First-principles data

Formula & Symmetry & System & Functional & Remark & Static k value & lab value \\
\hline
RbNaMgO2 & No. 15 & - & PBEsol & - & 12.9 & - \\
LaNbO4 & No. 13 & - & r2SCAN & - & 17.6 & LaNbO4 (C2/c): static permittivity 20 (ceramic, microwave frequency) \\
K2NaIrH6 & Fm-3m & +1.6% biaxial strain in the (110) plane, other dimensions held & r2SCAN & - & 8.7 & - \\
PbZnO2 & No. 62 & under 8 GPa & r2SCAN & - & 25.9 & - \\
RbMgH2F & No. 123 & +1.5% uniaxial deformation along [110] & r2SCAN & - & 8.3 & - \\
Na2YAgBr6 & R3 & - & PBEsol & - & 7.0 & - \\
Ba3Sc2Cu2O5Se2 & No. 139 & - & r2SCAN & - & 21.0 & - \\
ScCuSSe & No. 156 & - & PBEsol & doubtful & 22.9 & - \\